| crystal | space group | system | theory | remark | E_f [eV atom⁻¹] |
|---|---|---|---|---|---|
| TiSn₂S₆ | P-31m, No. 162 | 2D form, 1 layer | LDA | - | -0.75 |
| ordered MoSe₀.₇₅Te₁.₂₅ | Cm, No. 8 | - | LDA | doubtful: it includes the strain energy of another functional's geometry | -0.43 |
| ZrAuGa | F-43m | - | PBEsol | - | -0.59 |
| Ca₄SO₃Cl₄ | C2, No. 5 | - | rev-vdW-DF2 | - | -2.30 |